Computed values

tetragonal Au2Y5Sb [I4/mcm, no. 140] | r2SCAN | V/N 27 Å³/atom
orthorhombic OsPr3O7 [Cmcm, no. 63] | r2SCAN | max. spin moment in a sphere (excl. 4f moments) 1.33 μ_B | energy by which the best altermagnetic configuration is favored over the best non-altermagnetic one -3.1 meV per magnetic atom
trigonal Ru2ZnSr3O9 [P-3m1, no. 164] | r2SCAN | m_h* (ab plane) 2.9 m_0 | hole effective mass along the c axis 5.1 m_0
orthorhombic Ru3NbZr2 [Cmmm, no. 65] | r2SCAN | R(450 nm) 54 % | R(550 nm) 53 % | R(633 nm) 54 % | R(650 nm) 54 %
triclinic Ti2CeO5 [P-1, no. 2] | r²SCAN+U shifted to the HSE06 gap | refractive index n for 589 nm light polarised at 12° to the c axis 1.77 | 589 nm refractive index along an indicatrix axis inclined at 12° to a 2.16 | refractive index at 589 nm nearly normal to the ac plane 2.42
Ba6Bi3As [P21/c] | r²SCAN+rVV10 | average QTAIM atomic volume of Ba 35.3 Å^3 | average QTAIM atomic volume of Bi 69.7 Å^3 | average QTAIM atomic volume of As 49.8 Å^3
HfGa [I41/amd] | r2SCAN | Hf 5d projected DOS at the Fermi level (states/eV per Hf atom) 0.67 | Ga 4s projected DOS at the Fermi level (states/eV per Ga atom) 0.003 | Ga 4p projected DOS at the Fermi level (states/eV per Ga atom) 0.091
trigonal Ni(BrO4)2·6H2O [P-3, no. 147] | r²SCAN+rVV10 | mean Bader charge on nickel atoms 1.37 e | mean Bader charge on hydrogen atoms 0.64 e | mean Bader charge on bromine atoms 2.80 e | mean Bader charge on oxygen atoms -1.04 e